DFT results

Task: estimate the r2SCAN + harmonic transition-state theory result for a Ge dangling bond bonded to two Si atoms and one Ge atom near the interface between SiO2 and fully relaxed Si0.25Ge0.75(001) (0.9 Å into the Si0.25Ge0.75 from interface 1, total charge -1, reaction: Ge-H + H in a bond of the channel → bare Ge + H2) (remark: one path at one site in one model; the bonds that change differ from those named; only H's modes are counted; no tunnelling; the same calculation in HSE06 missed its lab check).
Answer: deuterium kinetic isotope effect (k_H/k_D) on the forward rate constant at 125 °C 1.6, deuterium kinetic isotope effect (k_H/k_D) on the forward rate constant at 400 °C 1.4, factor by which the reverse reaction is faster with hydrogen than with deuterium at 125 °C 1.9 and factor by which the reverse reaction is faster with hydrogen than with deuterium at 400 °C 1.8

Q: What does r2SCAN + harmonic transition-state theory give for a Si dangling bond (backed by two Si and one O) near the interface of HfSiO4 on Si(001) (0.7 Å into the Si from interface 1, the upper (001) face of Si against HfSiO4, total charge -1, reaction: Si-H + H in a bond of the channel → bare Si + H2) (remark: one path at one site in one model; the bonds that change differ from those named; the H2 is bound to the site; the reactants have a lower arrangement; only H's modes are counted, with one too many at the saddle; no tunnelling; the same calculation in HSE06 missed its lab check)?
A: The deuterium kinetic isotope effect (k_H/k_D) on the forward rate constant at 125 °C is 2.2 and the deuterium kinetic isotope effect (k_H/k_D) on the forward rate constant at 400 °C is 1.4.